Zr2HCl6 (Amm2); optB86b-vdW; ΔEf -1.7 eV per atom
NbNi6Te2 (I4mm); r2SCAN meta-GGA; ΔEf -0.2 eV per atom